Computed values

According to r²SCAN, orthorhombic CaMgSn$_2$O$_6$ (space group Imm2) (remark: doubtful) has a directionally averaged hole effective mass (harmonic mean) of 1.797 mₑ.
At the SOGGA level, rhombohedral CsIrS2 (space group #166) shows a directionally averaged hole effective mass (harmonic mean) of 0.704 mₑ, a Voigt–Reuss–Hill shear modulus of 46.52 GPa, a polycrystalline Young's modulus (Hill) of 117.0 GPa, an elastic stiffness c11 of 184.2 GPa and an elastic stiffness c12 of 53.76 GPa.
At the LAK level, Ba2SrBr6 (space group P-62m) shows a directionally averaged hole effective mass (harmonic mean) of 1.121 mₑ.
According to MS0, K2MgZnF6 (space group Fm-3m) (remark: doubtful) has a directionally averaged hole effective mass (harmonic mean) of 4.701 mₑ.
According to r²SCAN, monoclinic Na$_2$LaYSe$_4$ (space group P2/m) has a directionally averaged hole effective mass (harmonic mean) of 0.684 mₑ.
According to r²SCAN, monoclinic CaSb$_2$S$_3$O (space group Cm) has a directionally averaged hole effective mass (harmonic mean) of 1.408 mₑ.
At the LMBJ level, rhombohedral ordered Zn$_{0.25}$Cd$_{0.75}$Te (space group R3m) shows a directionally averaged hole effective mass (harmonic mean) of 0.323 mₑ.
According to GGA-PBEsol, Sc3In2GaN6 (space group P3m1) has a directionally averaged hole effective mass (harmonic mean) of 0.688 mₑ, a Voigt–Reuss–Hill shear modulus of 49.03 GPa, a polycrystalline Young's modulus (Hill) of 132.1 GPa, an elastic stiffness c11 of 231.4 GPa and an elastic stiffness c12 of 124.4 GPa.
At the optB88-vdW level, rhombohedral Pb$_3$HgSe$_3$Te (space group R3m) shows a directionally averaged hole effective mass (harmonic mean) of 0.788 mₑ.
According to r2SCAN+rVV10, tetragonal BaPbW$_2$O$_8$ (space group I-4m2) (remark: doubtful) has a directionally averaged hole effective mass (harmonic mean) of 1.105 mₑ.
According to GGA-PBEsol, monoclinic Sr$_4$YSc$_7$O$_{16}$ (space group Pm) has a directionally averaged hole effective mass (harmonic mean) of 2.000 mₑ, a Voigt–Reuss–Hill shear modulus of 83.15 GPa, a polycrystalline Young's modulus (Hill) of 210.3 GPa, a maximum zone-centre vibrational frequency of the computational cell of 642.0 1/cm, a mixing enthalpy with respect to Pnma SrY$_2$O$_4$ and Pnma SrSc$_2$O$_4$ of 11.03 meV/atom and a Hill-averaged Poisson ratio of 0.265.
According to PBEsol+D3(BJ), tetragonal K$_2$GaH$_5$ (space group P4/mmm) has a directionally averaged hole effective mass (harmonic mean) of 0.591 mₑ, a Voigt–Reuss–Hill shear modulus of 17.89 GPa, a polycrystalline Young's modulus (Hill) of 43.10 GPa, an elastic stiffness c11 of 48.48 GPa and an elastic stiffness c12 of 0.18 GPa.
At the AK13 level, orthorhombic ordered Mg$_{0.25}$Zn$_{0.75}$Te$_{0.5}$S$_{0.25}$Se$_{0.25}$ (space group Amm2) shows a directionally averaged hole effective mass (harmonic mean) of 0.435 mₑ.
According to r2SCAN+D3(BJ), RbH2I (space group Pmmn) (remark: doubtful) has a directionally averaged hole effective mass (harmonic mean) of 1.835 mₑ.
According to r2SCAN-L, TlMgRhI6 (space group P312) has a directionally averaged hole effective mass (harmonic mean) of 2.982 mₑ.
According to GGA-PBEsol, monoclinic Ba$_2$AgAuO$_4$ (space group C2/m) has a directionally averaged hole effective mass (harmonic mean) of 1.304 mₑ, a Voigt–Reuss–Hill shear modulus of 26.09 GPa, a polycrystalline Young's modulus (Hill) of 70.66 GPa, a maximum zone-centre vibrational frequency of the computational cell of 557.8 1/cm, a Hill-averaged Poisson ratio of 0.354 and a speed of sound (longitudinal, polycrystalline) of 3.888 km/s.